First-principles data

When FeTiN2 (I41/amd, tetragonal) is calculated with r2SCAN meta-GGA, the shear elastic modulus is 149 GPa and the elastic modulus (E) is 373 GPa. When BaZr4N6 (P2/c, monoclinic) is calculated with r2SCAN meta-GGA, the shear elastic modulus is 51 GPa and the elastic modulus (E) is 136 GPa. We ran r2SCAN meta-GGA on Re3CoSi4 (R3) and found that its shear elastic modulus is 128 GPa and its elastic modulus (E) is 329 GPa. When KMoO3F (P21/m) is calculated with r2SCAN meta-GGA, the shear elastic modulus is 16 GPa and the elastic modulus (E) is 42 GPa. When η-carbide-type Hf4Co2N is calculated with r2SCAN meta-GGA, the shear elastic modulus is 97 GPa and the elastic modulus (E) is 245 GPa. We ran r2SCAN meta-GGA on Ti3CO3 (P21/m, monoclinic) and found that its shear elastic modulus is 113 GPa and its elastic modulus (E) is 277 GPa. We ran r2SCAN meta-GGA on Rb3Y18Sn4Se17 (P1, triclinic) and found that its shear elastic modulus is 36 GPa and its elastic modulus (E) is 89 GPa. When SrNiO2 (Pmmm, orthorhombic) is calculated with r²SCAN+U, the shear elastic modulus is 70 GPa and the elastic modulus (E) is 176 GPa. When Ce4NiSb4 (I-42m, tetragonal) is calculated with r2SCAN meta-GGA, the shear elastic modulus is 35 GPa and the elastic modulus (E) is 86 GPa. When Mg11Zn4VSe16 (I4/mmm, tetragonal) is calculated with r2SCAN meta-GGA, the shear elastic modulus is 46 GPa and the elastic modulus (E) is 113 GPa. When Ti2WZn (Fm-3m) is calculated with r2SCAN meta-GGA, the shear elastic modulus is 58 GPa and the elastic modulus (E) is 154 GPa. We ran r²SCAN+rVV10 on Sr5Sb2As (Pnma, orthorhombic) and found that its shear elastic modulus is 24 GPa and its elastic modulus (E) is 60 GPa.